Compound; Symmetry; Case; Functional; Result
NaCa2AlS4; I-42m, #121; -; MACE-MPA-0 (machine-learned potential); lowest optical phonon frequency at Γ (imaginary shown as negative) 85.68 cm^-1
Y2ScRh3Ni3In3; Imm2, #44; +1% biaxial strain in the (010) plane, other dimensions held; HSE12s; "near-Fermi-level density of states (DOS, window half-width ≈ 0.4 eV) 0.451 states/eV per atom; total energy per atom referenced to zero strain 3.203 meV per atom; average in-plane stress (tensile positive) 2.889 GPa"